Simulation summary

With RPBE, we obtain for a 5-atom W cluster on bare TiN(100) (lowest form found, unreacted with the surface) (remark: the same calculation in r2SCAN+rVV10 missed its lab check; the program warned about an electronic state) a −E_form per atom of the adsorbed cluster, relative to isolated adatoms (positive = stable) of 2.51 eV, a dissociation energy for loss of one atom as an isolated adatom of 3.23 eV, a formation energy per metal atom (reference: bulk metal) of 2.36 eV, a per-atom atomization energy of the supported cluster, to free atoms and the bare surface of 5.29 eV and a fragmentation energy into adsorbed clusters of 3 and 2 atoms of 4.47 eV.
Calculations on Al6 supported on H-capped Si(111), with a single H atom per top-layer Si atom (lowest-energy structure found, unreacted with the surface) with r2SCAN+rVV10 (remark: this method missed its lab check; a larger cell may hold a lower, longer shape; rests on an intact structure that is metastable against reacting with the surface; the heaped form may be barely stable, or a saddle) yield a −E_form per atom of the adsorbed cluster, relative to isolated adatoms (positive = stable) of 1.38 eV, a dissociation energy for loss of one atom as an isolated adatom of 2.45 eV, a formation energy per metal atom (reference: bulk metal) of 1.54 eV, a per-atom atomization energy of the supported cluster, to free atoms and the bare surface of 2.20 eV, a fragmentation energy into adsorbed clusters of 4 and 2 atoms of 2.87 eV and a fragmentation energy into adsorbed clusters of 3 and 3 atoms of 3.76 eV.